Computed values

FePt (Imm2, no. 44) (+1.8% shear deformation between [100] and [010]) was studied in MEAM (force field), where its E_strained − E_unstrained equals 1.260 meV/atom and its shear stress component equals 1.673 GPa.

TaTiSi2 (Cmmm, no. 65) (+1.6% equibiaxial strain in (010)) was studied in PET-OMAD-S (machine-learned potential), where its E_strained − E_unstrained equals 7.730 meV/atom and its average in-plane stress (tensile positive) equals 4.942 GPa.

Cu2CdSnO4 (P-3m1, no. 164) ((0001)-plane biaxial strain: +3.6%, cell clamped out of plane) was studied in PET-OMat-S (machine-learned potential), where its E_strained − E_unstrained equals 19.15 meV/atom and its average in-plane stress (tensile positive) equals 5.138 GPa.

Within PBE, TiO2 (P3121, no. 152) (uniaxial strain ε = +0.75% along [0001]) is found to have an E_strained − E_unstrained of 0.144 meV/atom and an applied uniaxial stress (σ > 0 for tension) of 0.347 GPa.

Within PET-OMat-S (machine-learned potential), ThRu2Ge2 (I4/mmm, no. 139) (uniaxial strain ε = +0.8% along [110]) is found to have an E_strained − E_unstrained of 0.896 meV/atom and an applied uniaxial stress (σ > 0 for tension) of 1.878 GPa.

Within MACE-MPA-0+D3(BJ) (machine-learned potential), Ga2TeSe (P3m1, no. 156) (+2.4% equibiaxial strain in (0001)) is found to have an E_strained − E_unstrained of 8.076 meV/atom and an average in-plane stress (tensile positive) of 1.963 GPa.

γ-Nb4N3 (I4/mmm, no. 139) (+3.6% shear deformation between [110] and [001]) was studied in PET-MAD-S 1.6 (machine-learned potential), where its E_strained − E_unstrained equals 2.033 meV/atom and its shear stress component equals 2.047 GPa.

InCu3O2 (P2) (+3.6% biaxial strain in the (001) plane, other dimensions held) was studied in PET-MAD-S 1.6 (machine-learned potential), where its E_strained − E_unstrained equals 17.46 meV/atom and its average in-plane stress (tensile positive) equals 4.481 GPa.

Within PBEsol, LuInGa2O6 (P-3m1, no. 164) (-3% equibiaxial strain in (0001)) is found to have an E_strained − E_unstrained of 20.10 meV/atom and an average in-plane stress (tensile positive) of -9.604 GPa.

NbW2MoSe8 (Pmm2) (-1.5% biaxial strain in the (010) plane) was studied in GFN1-xTB (tight binding), where its E_strained − E_unstrained equals 4.353 meV/atom and its average in-plane stress (tensile positive) equals -2.579 GPa.

Within PBE, Ga3AlSb3As (Amm2, no. 38) (+2.4% equibiaxial strain in (001)) is found to have an E_strained − E_unstrained of 7.427 meV/atom and an average in-plane stress (tensile positive) of 1.785 GPa.

Within PET-OMAD-S (machine-learned potential), CsCl-type ScAl (+3% equibiaxial strain in (111)) is found to have an E_strained − E_unstrained of 19.77 meV/atom and an average in-plane stress (tensile positive) of 5.295 GPa.

Within PBEsol, BaSrZr2O6 (P4/mmm, no. 123) (+2% equibiaxial strain in (001)) is found to have an E_strained − E_unstrained of 12.12 meV/atom and an average in-plane stress (tensile positive) of 6.745 GPa.

tetragonal HfO2 (-1% equibiaxial strain in (110)) was studied in PBE, where its E_strained − E_unstrained equals 3.159 meV/atom and its average in-plane stress (tensile positive) equals -4.244 GPa.

Within PBE+D3(BJ), SnNCl (P3m1, no. 156) (uniaxial strain ε = -2% along [1-100]) is found to have an E_strained − E_unstrained of 2.152 meV/atom and an applied uniaxial stress (σ > 0 for tension) of -1.945 GPa.

CdZn6O7 (Imm2) (+1.6% biaxial strain in the (010) plane) was studied in MACE-MPA-0 (machine-learned potential), where its E_strained − E_unstrained equals 3.818 meV/atom and its average in-plane stress (tensile positive) equals 2.945 GPa.